Task: estimate the result of a mean-field microkinetic model on rev-vdW-DF2 (worse than guessing on published processes) for Rh thermal ALD on Rh(111) (precursor: Rh(C5H4Et)(CO)2, reactant: HCOOH) (doses: 10 Pa for 2 s then 100 Pa for 10 s, with 5 s purges) (remark: this model missed its lab check; the model has no sink for the precursor's carbon, so any that stays limits growth; no growth of Rh, with solid C favoured; that may be false, as this functional puts deposition too far uphill).
Answer: net Rh atom uptake per ALD cycle at 300 °C 0.015 atoms/nm²